Within r2SCAN molecular dynamics, the recoil ejection of AlF from the surface of initially bare Al(111), then modified (added F: 10.9 per nm²) (kick along the outward normal to the group AlF as a whole, which has 4 Al-F bonds to the surface and whose Al lies 1.55 Å below the highest atom, 0.83 nm² cell at 0 K, one trajectory after a recoil of 8.323 eV, the departing fragment being the kicked atoms with any ligands that hung on them, less any that have broken away) is found to have a greatest force pulling the departing fragment back of 6.35 eV/Å and a rise of the departing fragment at the greatest force of 0.75 Å. An In atom (bonded to 4 O; 3.74 Å from the defect) at an O vacancy with one H 2.2 Å away (charge -1; as H on metal; the missing O was bonded to 1 In and 3 Zn; the metals nearest to the vacant site are Zn at 1.5 Å, In at 1.9 Å, Zn at 2.4 Å, Zn at 2.5 Å and Zn at 3.7 Å) in amorphous In-Ga-Zn oxide (In:Ga:Zn = 2:1:2) was studied in r2SCAN meta-GGA (remark: such values missed their lab check, which had only other elements; a learned potential made the glass; metals trap two of the electrons, and in HSE06 such forms are almost never as stable as charge +1), where its quadrupole coupling C_Q of ¹¹⁵In equals 265 MHz and its field-gradient asymmetry η equals 0.36.